DFT results

rhombohedral Sc3Fe7B2 (space group No. 166) by r2SCAN+DMFT at 600 K with a fixed double counting => light transmittance τ_v (metal film, thickness 10 nm, DMFT) 23 %, E_g from paramagnetic DMFT optics 0.0 eV, DMFT optical spectral weight below 0.5 eV relative to band theory 85 %, DMFT absorption coefficient at 5000 nm 31.4 per μm, DMFT reflectance at 5000 nm 86 %, solar absorptance α_s of a planar surface (DMFT) 37.4 %
K2S2 (space group P-62m) by HSE06 => calculated lowest direct bandgap 2.95 eV
hexagonal Ba2Hg3Tl3 (space group No. 187) by r²SCAN => net magnetic moment μ 0.00 Bohr magnetons per atom
Ba2LaSbO6 (space group R-3), (02-21) surface by r²SCAN => surface energy 1.26 J/m²
B2 LaMg by anisotropic Eliashberg theory in r2SCAN => T_c (anisotropic Eliashberg, r2SCAN, any SOC correction included) 1.9 K
tetragonal PrSbTe (space group No. 129) by PBEsol => cell volume per atom 29.3 Å3/atom
t-ZrO2 by G₀W₀@r2SCAN (with r2SCAN's spin-orbit coupling added) => calculated lowest direct energy gap at the G0W0 level including spin–orbit interaction 6.15 eV, calculated E_g,dir − E_g (G0W0+SOC) 0.08 eV
hexagonal Nb3AsTe3 (space group No. 176) by r2SCAN+rVV10 => net magnetic moment μ 0.00 Bohr magnetons per atom
cubic Mg3NiO4 (space group No. 221) by HSE06 with independent particles, at 248 nm => refractive-index anisotropy Δn at 248 nm from the HSE06 electronic structure (when below the direct energy gap) 0.000, refractive index n at 248 nm from the HSE06 band structure (below the direct band gap) 2.07
ZrTe2 (space group P-3m1) by r²SCAN => RMS Fermi velocity v_F,rms 4.95 10⁵ m/s, Drude plasma frequency for E ∥ a 2.64 eV, intraband plasma frequency for b-axis polarisation 2.64 eV, ω_p,c 1.53 eV, r2SCAN Drude plasma frequency averaged in the layer plane 2.64 eV
monoclinic Lu2O2(O2) (space group No. 12) by r2SCAN, from the elastic constants => longitudinal elastic wave velocity of the polycrystalline aggregate 5.42 km s⁻¹, polycrystalline shear wave velocity v_s 2.87 km s⁻¹, Θ_D (elastic) 412 K
A-site-ordered perovskite SmCu3Fe4O12, gap: HSE06, wavelength: 365, period: 100, width: 30, height: 150 by r2SCAN+U with the gap of HSE06, with independent particles => refractive index n of the film at 365 nm 2.17, film k at 365 nm 0.81
Lu4Al2O9 (space group P21/c) by G0W0 with spin-orbit coupling => calculated VBM–CBM gap 6.36 eV
orthorhombic ScIrSi2 (space group No. 62) by r²SCAN => ρ 7.28 g/cm³, energy of cohesion 5.97 eV atom⁻¹, total density of states (TDOS) at E_F 0.635 per eV per atom
Fe2Al3Si (space group Fd-3m) by r²SCAN => net magnetic moment μ 0.00 Bohr magnetons per atom
V4O7 (space group P-1) by Boltzmann equation in the hybrid HSE06 => HSE06 coherence fraction κ_C/(κ_P + κ_C) at 300 K 5.63 %, mode-averaged phonon linewidth normalized by frequency at 300 K with the HSE06 hybrid functional 1.3 %
Co2Mn3O8 (space group Pmn21) by HSE06 => calculated VBM–CBM gap 2.23 eV
tetragonal Tl2CdGeTe4 (space group No. 121) by HSE06 => calculated VBM–CBM gap 0.98 eV
orthorhombic BaZn2O3 (space group No. 36) by DD-r2SCANH with spin-orbit coupling => calculated VBM–CBM gap 4.65 eV
cubic Ta3Al2N (space group No. 213) by r²SCAN => cell volume per atom 14.3 Å3/atom
orthorhombic CuInTeS (space group No. 24) by HSE06 => net magnetic moment μ 0.00 Bohr magnetons per atom
orthorhombic LaGeSi (space group No. 74) by r²SCAN => cell volume per atom 22.9 Å3/atom
Cd2Sn2AsP3 (space group C2) by phonons at Γ and the response to a field (r2SCAN) => static dielectric constant ε_s (AMSET input) 14.3, effective polar phonon frequency in energy units 34 meV
rhombohedral Sr4IrO6 (space group No. 167) by HSE06 => calculated VBM–CBM gap 1.41 eV